| crystal | system | method | remark | result |
|---|---|---|---|---|
| Fe-for-Ga or Fe-for-In substitution at the heterointerface of In0.5Ga0.5P on (001)-oriented GaAs | sheet concentration of 1.56×10¹⁴ atoms/cm² | DFT (r2SCAN) | - | E(Ga site, bulk GaAs) − E(main interface site) 0.16 eV; energy change on moving the impurity from the main interface site to the gallium site in the eighth atomic layer of GaAs 0.16 eV; energy on the Ga site in the fourth atomic layer of GaAs relative to the main interface site 0.16 eV; solute energy relative to the main interface site (substituted for Ga, second atomic layer on the GaAs side) 0.12 eV; energy with respect to the main interfacial site when replacing indium in the first atomic layer of In0.5Ga0.5P 0.09 eV; energy with respect to the main interfacial site when replacing gallium in the first atomic layer of In0.5Ga0.5P 0.00 eV |
| PtSe2(0001) [P-3m1]/ZnSe(110) [F-43m] stack | - | r2SCAN+rVV10 | this method failed a lab check: work of separation | work of separation 0.22 J m-2 |
| LaRh2/6H-SiC(000-1) | - | DFT (r2SCAN) | - | interfacial energy 0.78 J m-2 |
| In0.6875Ga0.3125As0.0625P0.9375/InP on InP(110) | - | HSE06 with spin–orbit coupling | - | conduction-band offset (InP minus In0.6875Ga0.3125As0.0625P0.9375) 0.059 eV; valence-band offset (In0.6875Ga0.3125As0.0625P0.9375 minus InP) 0.139 eV; theoretical band gap E_g of In0.6875Ga0.3125As0.0625P0.9375 1.187 eV; theoretical band gap E_g of InP 1.384 eV |
| β-Ga2O3/β-AlIn0.25Ga0.75O3 on β-AlIn0.25Ga0.75O3(−201) | - | a dielectric-dependent hybrid with spin–orbit coupling | - | conduction-band offset (β-AlIn0.25Ga0.75O3 minus β-Ga2O3) 0.644 eV; theoretical band gap E_g of β-Ga2O3 5.101 eV; theoretical band gap E_g of β-AlIn0.25Ga0.75O3 5.769 eV |
| GaP(110) [F-43m]/Si3Ge(112) [P-4m2] [diamond structure (110)] interface | - | hybrid DFT (HSE06) | not checked against measurements | valence-band offset (GaP minus Si3Ge) -0.66 eV; conduction-band offset (GaP minus Si3Ge) 0.72 eV |
| BaSe3(100) [P-421m]/Ga2O3(0001) [R-3c] stack | - | r2SCAN+rVV10 | - | work of separation 0.83 J m-2; shortest film–substrate distance 2.38 angstrom; interfacial dipole 1.26 eV |
| CaNb2O6(100) [Pbcn]/WSe2(0001) [P63/mmc] interface | - | r2SCAN+rVV10 with HSE06 band edges | - | valence-band offset (CaNb2O6 minus WSe2) 0.36 eV; conduction-band offset (CaNb2O6 minus WSe2) 4.23 eV |
| FeB4 on GaN(0001) | - | DFT (r2SCAN) | - | interfacial energy 1.85 J m-2 |
| crystalline WC on amorphous Al2O3 | - | r2SCAN with HSE06 band edges | a learned potential made the glass; doubtful | hole Schottky barrier 4.143 eV |
| P42/mnm RuO2(110) on Fm-3m Rb2PbCl6(100) | - | r2SCAN+rVV10 | this method failed a lab check: work of separation | work of separation 0.43 J m-2 |
| Ru(0001) on top of Nb2O5(110) | - | r2SCAN+rVV10 | this method failed a lab check: a work of adhesion's change between two substrates | work of separation 1.50 J m-2; metal–substrate work of adhesion W_a (not exceeding 2σ_metal) 1.50 J m-2; contact angle (CA) 122 deg |
| Fe3Si(100) [Fm-3m]/AlInN2(100) [Pmc21] [wurtzite (11-20)] stack | - | r2SCAN+rVV10 | this method failed a lab check: work of separation | work of separation 2.77 J m-2 |
| Mg2La on AlN(000-1) | - | r2SCAN with HSE06 band edges | this method failed its lab check | electron Schottky barrier 1.79 eV; hole Schottky barrier 3.81 eV |
| Ti(0001) on top of LiYF4(101) | - | r2SCAN+rVV10 | this method failed a lab check: a work of adhesion's change between two substrates | work of separation 1.09 J m-2; metal–substrate work of adhesion W_a (not exceeding 2σ_metal) 1.09 J m-2; contact angle (CA) 123 deg |
| Sb(0001) on top of Mo2N(101) | - | r2SCAN+rVV10 | - | work of separation 1.21 J m-2; metal–substrate work of adhesion W_a (not exceeding 2σ_metal) 0.60 J m-2; contact angle (CA) 0 deg; interfacial spacing d 2.25 angstrom |